Computed values

crystal & symmetry & theory & result \\
\hline
La₃IrAg₂ & Cmmm, orthorhombic & r2SCAN & N(E_F) with SOC 0.82 per eV per atom \\
TaRu₃Ga₂ & P4/mmm, tetragonal & r2SCAN & N(E_F) with SOC 0.29 per eV per atom \\
YPt₂Al & Pnma, orthorhombic & r2SCAN & N(E_F) with SOC 0.50 per eV per atom; binding energy per atom relative to free atoms (SOC included) 5.71 eV atom⁻¹ \\
LaPd₆Bi & P4/mmm, tetragonal & r2SCAN & N(E_F) with SOC 0.29 per eV per atom \\
Ti₃PtC & Imma, orthorhombic & r2SCAN & N(E_F) with SOC 0.34 per eV per atom; binding energy per atom relative to free atoms (SOC included) 6.28 eV atom⁻¹ \\
NbFeRuSn & F-43m, cubic & r2SCAN & N(E_F) with SOC 0.33 per eV per atom \\
Pt₂GaSn & Pnma, orthorhombic & r2SCAN & N(E_F) with SOC 0.36 per eV per atom \\
SrAgZn₂Sn & Imm2, orthorhombic & r2SCAN & N(E_F) with SOC 0.37 per eV per atom \\
BaSn₅Te₇ & Cmcm, orthorhombic & r²SCAN+rVV10 & N(E_F) with SOC 0.46 per eV per atom \\
LaRhPdSbAs & P4/nmm, tetragonal & r2SCAN & N(E_F) with SOC 0.39 per eV per atom \\
Nb3Te2Se4 & P3m1 & r²SCAN+rVV10 & N(E_F) with SOC 0.45 per eV per atom \\
Pd₆PtAg₂ & C2/m, monoclinic & r2SCAN & N(E_F) with SOC 1.23 per eV per atom \\
Y₈Si₃AsTe₃ & R-3m, rhombohedral & r²SCAN+rVV10 & N(E_F) with SOC 0.27 per eV per atom \\
LaSnS & P4/nmm, tetragonal & r²SCAN+rVV10 & N(E_F) with SOC 0.47 per eV per atom \\
Au5Zn4Ge & P4/mmm & r2SCAN & N(E_F) with SOC 0.24 per eV per atom \\
Ba₂SrIr & Immm, orthorhombic & r²SCAN+rVV10 & N(E_F) with SOC 0.66 per eV per atom \\